r2SCAN+U gives Cr2VO6 (P42/mnm) an elastic stiffness C11 of 296 GPa, an elastic stiffness C12 of 216 GPa, an elastic stiffness C13 of 157 GPa, an elastic stiffness C33 of 489 GPa, an elastic stiffness C44 of 126 GPa and an elastic stiffness C66 of 234 GPa.